Relaxed structures from a DFT study of SiHCl3 adsorbed on Ni-terminated δ-Ni2Si(100) (axes b < a < c) precovered with 2.9 CH2CHCH2 per nm²

They can include metastable forms and reference structures, such as a clean host or a free molecule. Learned potentials proposed many of the starting structures, and made any amorphous part.

A slab (C9Cl3H16Ni48Si25), relaxed in rev-vdW-DF2 with the first 32 atoms held:
101
Lattice="10.2355 0 0 -0.551 10.2207 0 0 0 25" pbc="T T F"
Ni 0.311 1.679 6
Ni 7.85 4.234 6
Ni 5.154 6.789 6
Ni 2.457 9.344 6
Ni 4.737 0.949 6.646
Ni 2.041 3.504 6.646
Ni 9.58 6.059 6.646
Ni 6.883 8.614 6.646
Si 9.008 0.055 6.872
Si 6.311 2.61 6.872
Si 3.615 5.165 6.872
Si 0.918 7.72 6.872
Si 2.542 1.332 7.232
Si -0.155 3.887 7.232
Si 7.384 6.443 7.232
Si 4.687 8.998 7.232
Ni 8.507 2.226 7.459
Ni 5.81 4.782 7.459
Ni 3.114 7.337 7.459
Ni 0.417 9.892 7.459
Ni 6.777 0.401 8.104
Ni 4.081 2.956 8.104
Ni 1.384 5.511 8.104
Ni 8.923 8.067 8.104
Ni 0.762 2.154 8.508
Ni 8.3 4.709 8.508
Ni 5.604 7.264 8.508
Ni 2.907 9.819 8.508
Ni 9.268 0.329 9.154
Ni 6.571 2.884 9.154
Ni 3.874 5.439 9.154
Ni 1.178 7.994 9.154
Si 5.001 1.222 9.309
Si 2.302 3.777 9.31
Si 9.835 6.334 9.298
Si 7.143 8.887 9.303
Si 8.753 2.501 9.731
Si 3.371 7.6 9.724
Si 6.045 5.022 9.768
Si 0.636 10.152 9.775
Ni 2.786 1.586 9.897
Ni 0.106 4.165 9.919
Ni 7.604 6.671 9.901
Ni 4.945 9.258 9.898
Ni 9.287 8.5 10.529
Ni 7.278 0.89 10.627
Ni 4.534 3.409 10.623
Ni 1.87 6.016 10.63
Ni 2.481 9.314 11.038
Ni 0.269 1.765 11.057
Ni 7.811 4.178 11.127
Ni 5.054 6.708 11.131
Ni 4.699 0.9 11.527
Ni 2.041 3.487 11.534
Ni 9.536 6.001 11.51
Ni 6.824 8.514 11.511
Si 0.818 7.68 11.942
Si 6.275 2.494 12.087
Si 3.543 5.11 12.088
Si 8.357 10.177 12.129
Si 2.513 1.303 12.21
Si -0.163 3.864 12.23
Si 7.31 6.352 12.206
Si 4.616 8.921 12.166
Ni 0.365 9.886 12.16
Ni 8.493 2.171 12.603
Ni 5.735 4.683 12.579
Ni 3.01 7.343 12.625
Ni 6.681 0.279 12.933
Ni 8.845 7.983 12.907
Ni 4.033 2.855 13.011
Ni 1.364 5.483 13.06
H 9.598 7.401 14.069
H 0.19 1.901 14.342
C 9.698 2.717 14.299
C 0.027 4.104 14.283
C 3.629 8.081 14.457
C 8.369 2.458 14.642
C 5.351 4.466 14.598
C 2.288 7.652 14.58
H 1.516 8.429 14.569
H 3.799 9.154 14.577
H 9.545 4.839 14.669
H 4.447 7.447 14.811
C 4.9 3.116 14.875
H 7.725 3.31 14.867
H 0.957 4.103 14.861
H 6.367 4.706 14.933
H 4.643 5.261 14.855
C 1.853 6.316 14.868
Si 8.216 8.443 14.906
H 5.674 2.357 15.029
C 3.56 2.705 14.993
H 8.118 1.521 15.13
Cl 6.373 9.667 15.109
H 2.775 3.442 15.177
H 3.346 1.694 15.346
H 2.615 5.652 15.297
H 0.889 6.258 15.388
Cl 9.516 9.614 16.071
Cl 7.666 6.879 16.196

A slab (C9Cl3H16Ni48Si25), relaxed in rev-vdW-DF2 with the first 32 atoms held:
101
Lattice="10.2355 0 0 -0.551 10.2207 0 0 0 25" pbc="T T F"
Ni 0.311 1.679 6
Ni 7.85 4.234 6
Ni 5.154 6.789 6
Ni 2.457 9.344 6
Ni 4.737 0.949 6.646
Ni 2.041 3.504 6.646
Ni 9.58 6.059 6.646
Ni 6.883 8.614 6.646
Si 9.008 0.055 6.872
Si 6.311 2.61 6.872
Si 3.615 5.165 6.872
Si 0.918 7.72 6.872
Si 2.542 1.332 7.232
Si -0.155 3.887 7.232
Si 7.384 6.443 7.232
Si 4.687 8.998 7.232
Ni 8.507 2.226 7.459
Ni 5.81 4.782 7.459
Ni 3.114 7.337 7.459
Ni 0.417 9.892 7.459
Ni 6.777 0.401 8.104
Ni 4.081 2.956 8.104
Ni 1.384 5.511 8.104
Ni 8.923 8.067 8.104
Ni 0.762 2.154 8.508
Ni 8.3 4.709 8.508
Ni 5.604 7.264 8.508
Ni 2.907 9.819 8.508
Ni 9.268 0.329 9.154
Ni 6.571 2.884 9.154
Ni 3.874 5.439 9.154
Ni 1.178 7.994 9.154
Si 4.985 1.224 9.326
Si 2.306 3.766 9.344
Si 9.841 6.327 9.3
Si 7.14 8.89 9.303
Si 8.768 2.489 9.732
Si 3.359 7.613 9.706
Si 6.04 5.024 9.793
Si 0.634 10.15 9.765
Ni 0.12 4.167 9.931
Ni 7.608 6.674 9.887
Ni 4.945 9.264 9.903
Ni 2.763 1.569 9.977
Ni 9.279 8.47 10.518
Ni 7.248 0.906 10.619
Ni 4.486 3.381 10.565
Ni 1.912 5.997 10.638
Ni 2.494 9.326 11.047
Ni 0.284 1.79 11.089
Ni 7.95 4.213 11.051
Ni 5.038 6.836 11.09
Ni 9.595 6.02 11.523
Ni 6.85 8.545 11.518
Ni 4.678 0.929 11.559
Ni 2.075 3.487 11.597
Si 0.87 7.691 11.957
Si 6.28 2.537 12.065
Ni 0.347 9.872 12.084
Si 8.365 10.219 12.116
Ni 5.833 4.78 12.168
Si 3.588 5.136 12.158
Si 7.39 6.41 12.198
Si 4.622 8.97 12.186
Si -0.111 3.864 12.287
Si 2.493 1.293 12.395
Ni 8.466 2.213 12.571
Ni 3.056 7.376 12.696
Ni 6.696 0.303 12.929
Ni 8.89 8.02 12.918
Ni 4.205 2.992 12.97
Ni 1.415 5.537 13.054
H 9.611 7.411 14.089
C -0.083 4.012 14.335
C 2.58 1.236 14.376
C 9.321 2.776 14.431
C 7.927 2.835 14.505
H 7.441 3.814 14.482
C 3.738 7.98 14.562
H 2.487 0.201 14.73
H 9.827 1.845 14.708
C 3.895 1.854 14.702
H 9.603 4.89 14.695
C 2.385 7.601 14.667
H 1.627 8.391 14.697
H 3.978 9.029 14.733
H 4.745 1.173 14.796
H 1.734 1.823 14.761
H 4.532 7.277 14.838
H 0.871 3.892 14.86
C 1.918 6.257 14.87
Si 8.215 8.42 14.915
H 7.38 2.037 15.002
C 4.075 3.198 15.011
Cl 6.489 9.805 15.119
H 3.203 3.816 15.226
H 2.67 5.575 15.282
H 5.027 3.553 15.412
H 0.944 6.187 15.373
Cl 7.46 6.817 16.043
Cl 9.527 9.405 16.227

A slab (C9Cl3H16Ni48Si25), relaxed in rev-vdW-DF2 with the first 32 atoms held:
101
Lattice="10.2355 0 0 -0.551 10.2207 0 0 0 25" pbc="T T F"
Ni 0.311 1.679 6
Ni 7.85 4.234 6
Ni 5.154 6.789 6
Ni 2.457 9.344 6
Ni 4.737 0.949 6.646
Ni 2.041 3.504 6.646
Ni 9.58 6.059 6.646
Ni 6.883 8.614 6.646
Si 9.008 0.055 6.872
Si 6.311 2.61 6.872
Si 3.615 5.165 6.872
Si 0.918 7.72 6.872
Si 2.542 1.332 7.232
Si -0.155 3.887 7.232
Si 7.384 6.443 7.232
Si 4.687 8.998 7.232
Ni 8.507 2.226 7.459
Ni 5.81 4.782 7.459
Ni 3.114 7.337 7.459
Ni 0.417 9.892 7.459
Ni 6.777 0.401 8.104
Ni 4.081 2.956 8.104
Ni 1.384 5.511 8.104
Ni 8.923 8.067 8.104
Ni 0.762 2.154 8.508
Ni 8.3 4.709 8.508
Ni 5.604 7.264 8.508
Ni 2.907 9.819 8.508
Ni 9.268 0.329 9.154
Ni 6.571 2.884 9.154
Ni 3.874 5.439 9.154
Ni 1.178 7.994 9.154
Si 4.984 1.226 9.316
Si 9.844 6.335 9.323
Si 7.139 8.891 9.285
Si 2.309 3.774 9.356
Si 8.767 2.488 9.722
Si 3.366 7.587 9.75
Si 6.049 5.028 9.764
Si 0.639 10.145 9.783
Ni 0.109 4.159 9.918
Ni 7.606 6.679 9.88
Ni 4.934 9.258 9.896
Ni 2.773 1.591 9.966
Ni 9.273 8.469 10.532
Ni 7.262 0.902 10.616
Ni 4.544 3.458 10.632
Ni 1.877 5.974 10.631
Ni 7.89 4.201 10.985
Ni 0.265 1.754 11.076
Ni 5.105 6.708 11.118
Ni 2.474 9.291 11.073
Ni 4.646 0.899 11.533
Ni 9.526 6.017 11.54
Ni 6.827 8.579 11.49
Ni 2.056 3.482 11.606
Si 6.253 2.493 12.017
Si 0.842 7.659 12.003
Si 8.899 0.038 12.146
Ni 0.315 9.836 12.118
Si -0.133 3.866 12.233
Si 3.629 5.067 12.185
Si 7.329 6.44 12.171
Si 4.612 8.932 12.17
Si 2.444 1.283 12.341
Ni 5.947 4.703 12.523
Ni 8.47 2.288 12.638
Ni 3.083 7.264 12.584
Ni 6.672 0.318 12.905
Ni 8.802 8.037 12.95
Ni 4.171 2.904 13.002
Ni 1.326 5.495 13.002
H 9.381 7.4 14.183
C 2.364 1.15 14.306
C 7.007 4.489 14.275
H 7.833 5.207 14.352
C 7.486 3.122 14.492
H 2.187 0.12 14.643
H 1.54 1.8 14.638
C 8.83 2.753 14.632
C 3.233 7.114 14.614
C 3.709 1.663 14.676
H 4.501 0.914 14.75
H 6.737 2.37 14.755
H 9.579 3.535 14.789
C 1.835 6.813 14.759
H 1.174 7.686 14.781
H 3.954 6.333 14.883
H 3.54 8.116 14.931
Si 8.143 8.566 14.948
H 6.195 4.78 14.956
C 1.222 5.557 15.006
H 9.072 1.775 15.054
C 3.99 2.97 15.053
Cl 6.368 9.916 15.103
H 3.176 3.658 15.275
H 1.818 4.74 15.417
H 0.185 5.578 15.354
H 4.949 3.207 15.513
Cl 9.498 9.669 16.109
Cl 7.441 7.142 16.307

A slab (C9Cl3H16Ni48Si25), relaxed in rev-vdW-DF2 with the first 32 atoms held:
101
Lattice="10.2355 0 0 -0.551 10.2207 0 0 0 25" pbc="T T F"
Ni 0.311 1.679 6
Ni 7.85 4.234 6
Ni 5.154 6.789 6
Ni 2.457 9.344 6
Ni 4.737 0.949 6.646
Ni 2.041 3.504 6.646
Ni 9.58 6.059 6.646
Ni 6.883 8.614 6.646
Si 9.008 0.055 6.872
Si 6.311 2.61 6.872
Si 3.615 5.165 6.872
Si 0.918 7.72 6.872
Si 2.542 1.332 7.232
Si -0.155 3.887 7.232
Si 7.384 6.443 7.232
Si 4.687 8.998 7.232
Ni 8.507 2.226 7.459
Ni 5.81 4.782 7.459
Ni 3.114 7.337 7.459
Ni 0.417 9.892 7.459
Ni 6.777 0.401 8.104
Ni 4.081 2.956 8.104
Ni 1.384 5.511 8.104
Ni 8.923 8.067 8.104
Ni 0.762 2.154 8.508
Ni 8.3 4.709 8.508
Ni 5.604 7.264 8.508
Ni 2.907 9.819 8.508
Ni 9.268 0.329 9.154
Ni 6.571 2.884 9.154
Ni 3.874 5.439 9.154
Ni 1.178 7.994 9.154
Si 4.986 1.21 9.241
Si 2.3 3.775 9.321
Si 9.836 6.33 9.323
Si 7.135 8.884 9.312
Si 3.348 7.59 9.75
Si 8.753 2.485 9.773
Si 6.042 5.04 9.785
Si 0.656 10.139 9.758
Ni 2.77 1.578 9.892
Ni 0.102 4.15 9.921
Ni 7.626 6.707 9.921
Ni 4.918 9.238 9.91
Ni 7.186 0.839 10.514
Ni 4.493 3.385 10.556
Ni 1.864 5.967 10.619
Ni 9.35 8.553 10.603
Ni 7.917 4.314 11.041
Ni 0.356 1.671 11.057
Ni 5.107 6.829 11.091
Ni 2.412 9.299 11.113
Ni 4.69 0.903 11.43
Ni 6.838 8.61 11.544
Ni 2.049 3.456 11.555
Ni 9.594 6.066 11.556
Si 8.903 0.03 12.049
Si 6.278 2.575 11.961
Si 0.882 7.686 12.024
Si 3.591 5.061 12.102
Si 2.528 1.287 12.202
Ni 8.492 2.234 12.207
Si -0.14 3.881 12.242
Ni 5.818 4.772 12.237
Si 7.382 6.456 12.242
Si 4.628 8.978 12.22
Ni 0.341 9.871 12.51
Ni 3.066 7.277 12.576
Ni 6.653 0.46 12.897
Ni 4.166 2.824 12.965
Ni 1.371 5.45 12.998
Ni 8.862 8.068 12.997
C -0.036 9.862 14.517
C 2.775 7.148 14.6
H 10.116 0.522 14.674
H 4.021 0.827 14.839
C 6.181 0.986 14.774
C 4.845 1.552 14.816
C 2.313 5.795 14.841
H 3.813 7.324 14.913
H 2.106 7.969 14.874
C 8.249 8.272 14.949
C 9.615 8.584 14.872
H 0.992 9.995 14.876
C 4.52 2.907 14.974
H 3.114 5.061 14.96
C 0.994 5.313 14.984
H 7.499 9.064 14.962
H 6.969 1.67 15.118
H 5.311 3.619 15.227
H 0.149 5.97 15.191
H 0.088 7.81 15.171
H 6.233 0.006 15.274
H 3.521 3.152 15.341
H 0.862 4.284 15.323
H 7.949 7.323 15.4
H 1.605 2.094 15.776
Si 1.37 1.821 17.208
Cl 9.597 1.612 17.529
Cl 2.351 0.108 17.749
Cl 2.081 3.384 18.317

A slab (C9Cl3H16Ni48Si25), relaxed in rev-vdW-DF2 with the first 32 atoms held:
101
Lattice="10.2355 0 0 -0.551 10.2207 0 0 0 27.5" pbc="T T F"
Ni 0.311 1.679 6
Ni 7.85 4.234 6
Ni 5.154 6.789 6
Ni 2.457 9.344 6
Ni 4.737 0.949 6.646
Ni 2.041 3.504 6.646
Ni 9.58 6.059 6.646
Ni 6.883 8.614 6.646
Si 9.008 0.055 6.872
Si 6.311 2.61 6.872
Si 3.615 5.165 6.872
Si 0.918 7.72 6.872
Si 2.542 1.332 7.232
Si -0.155 3.887 7.232
Si 7.384 6.443 7.232
Si 4.687 8.998 7.232
Ni 8.507 2.226 7.459
Ni 5.81 4.782 7.459
Ni 3.114 7.337 7.459
Ni 0.417 9.892 7.459
Ni 6.777 0.401 8.104
Ni 4.081 2.956 8.104
Ni 1.384 5.511 8.104
Ni 8.923 8.067 8.104
Ni 0.762 2.154 8.508
Ni 8.3 4.709 8.508
Ni 5.604 7.264 8.508
Ni 2.907 9.819 8.508
Ni 9.268 0.329 9.154
Ni 6.571 2.884 9.154
Ni 3.874 5.439 9.154
Ni 1.178 7.994 9.154
Si 4.988 1.211 9.24
Si 2.3 3.778 9.316
Si 9.837 6.332 9.322
Si 7.138 8.886 9.313
Si 3.348 7.591 9.747
Si 8.751 2.485 9.777
Si 6.043 5.04 9.784
Si 0.658 10.141 9.751
Ni 2.768 1.579 9.888
Ni 0.099 4.151 9.918
Ni 7.628 6.709 9.922
Ni 4.918 9.234 9.909
Ni 7.182 0.837 10.515
Ni 4.488 3.381 10.556
Ni 1.86 5.97 10.62
Ni 9.362 8.555 10.611
Ni 7.911 4.313 11.042
Ni 0.348 1.662 11.059
Ni 5.105 6.825 11.09
Ni 2.398 9.288 11.125
Ni 4.682 0.892 11.426
Ni 2.034 3.454 11.547
Ni 6.836 8.606 11.545
Ni 9.588 6.063 11.557
Si 6.267 2.571 11.971
Si 0.877 7.682 12.044
Si 8.902 0.026 12.053
Si 3.584 5.054 12.094
Si 2.513 1.278 12.193
Ni 8.482 2.229 12.206
Si -0.15 3.879 12.243
Ni 5.809 4.766 12.24
Si 7.374 6.45 12.245
Si 4.625 8.968 12.219
Ni 0.338 9.874 12.545
Ni 3.068 7.272 12.577
Ni 6.645 0.457 12.892
Ni 4.141 2.812 12.956
Ni 1.367 5.448 12.998
Ni 8.861 8.068 12.994
C 2.839 7.168 14.603
C -0.003 9.921 14.559
H 10.14 0.575 14.717
H 3.969 0.721 14.761
C 6.116 0.976 14.756
C 4.756 1.484 14.786
C 2.387 5.808 14.825
H 3.195 5.078 14.916
H 3.876 7.348 14.91
H 2.159 7.978 14.888
C 8.283 8.304 14.939
C 9.65 8.629 14.867
H 1.014 10.06 14.949
C 4.359 2.815 14.982
C 1.075 5.318 15.001
H 7.526 9.089 14.958
H 6.868 1.697 15.107
H 0.237 5.975 15.239
H 0.124 7.85 15.154
H 6.202 0 15.257
H 3.332 2.991 15.316
H 5.106 3.55 15.296
H 0.957 4.285 15.335
H 7.99 7.349 15.382
Cl 5.493 7.871 17.582
H 7.585 9.867 17.672
Si 7.11 8.74 18.497
Cl 8.598 7.354 18.698
Cl 6.554 9.42 20.341

A slab (C9H15Ni48Si24), relaxed in rev-vdW-DF2 with the first 32 atoms held:
96
Lattice="10.2355 0 0 -0.551 10.2207 0 0 0 25" pbc="T T F"
Ni 0.311 1.679 6
Ni 7.85 4.234 6
Ni 5.154 6.789 6
Ni 2.457 9.344 6
Ni 4.737 0.949 6.646
Ni 2.041 3.504 6.646
Ni 9.58 6.059 6.646
Ni 6.883 8.614 6.646
Si 9.008 0.055 6.872
Si 6.311 2.61 6.872
Si 3.615 5.165 6.872
Si 0.918 7.72 6.872
Si 2.542 1.332 7.232
Si -0.155 3.887 7.232
Si 7.384 6.443 7.232
Si 4.687 8.998 7.232
Ni 8.507 2.226 7.459
Ni 5.81 4.782 7.459
Ni 3.114 7.337 7.459
Ni 0.417 9.892 7.459
Ni 6.777 0.401 8.104
Ni 4.081 2.956 8.104
Ni 1.384 5.511 8.104
Ni 8.923 8.067 8.104
Ni 0.762 2.154 8.508
Ni 8.3 4.709 8.508
Ni 5.604 7.264 8.508
Ni 2.907 9.819 8.508
Ni 9.268 0.329 9.154
Ni 6.571 2.884 9.154
Ni 3.874 5.439 9.154
Ni 1.178 7.994 9.154
Si 4.99 1.222 9.335
Si 9.835 6.338 9.322
Si 7.133 8.892 9.329
Si 2.311 3.777 9.364
Si 8.774 2.498 9.713
Si 6.05 5.032 9.761
Si 3.367 7.582 9.761
Si 0.649 10.157 9.771
Ni 0.109 4.161 9.91
Ni 7.598 6.686 9.912
Ni 4.93 9.256 9.928
Ni 2.775 1.596 9.975
Ni 9.292 8.491 10.475
Ni 7.311 0.91 10.582
Ni 4.538 3.471 10.645
Ni 1.868 5.963 10.634
Ni 7.88 4.193 10.994
Ni 0.251 1.759 11.086
Ni 5.107 6.702 11.119
Ni 2.481 9.295 11.071
Ni 9.52 6 11.537
Ni 4.629 0.902 11.553
Ni 2.05 3.492 11.618
Ni 6.819 8.589 11.554
Si 6.251 2.504 11.978
Si 0.842 7.661 11.989
Ni 0.313 9.843 12.097
Si 8.891 0.041 12.24
Si -0.147 3.861 12.227
Si 3.632 5.071 12.211
Si 7.346 6.454 12.223
Si 4.623 8.94 12.242
Si 2.435 1.292 12.356
Ni 5.957 4.707 12.562
Ni 3.065 7.26 12.562
Ni 8.45 2.292 12.677
Ni 6.669 0.349 12.846
Ni 8.881 8.048 12.808
Ni 4.167 2.905 13.014
Ni 1.285 5.513 13.017
C 2.361 1.142 14.318
C 6.983 4.471 14.352
H 7.817 5.181 14.44
H 2.205 0.104 14.644
C 7.433 3.092 14.552
C 2.927 7.142 14.599
C 3.7 1.683 14.692
H 1.53 1.778 14.66
C 8.765 2.672 14.687
H 0.82 7.571 14.747
H 4.507 0.948 14.778
H 6.659 2.347 14.77
C 1.546 6.749 14.765
H 9.546 3.415 14.86
H 3.685 6.425 14.939
H 3.152 8.175 14.888
H 6.157 4.765 15.014
C 1.031 5.461 15.025
H 8.963 1.675 15.088
C 3.946 3.001 15.059
H 3.113 3.673 15.258
H -0.018 5.397 15.322
H 1.675 4.68 15.434
H 4.893 3.268 15.527
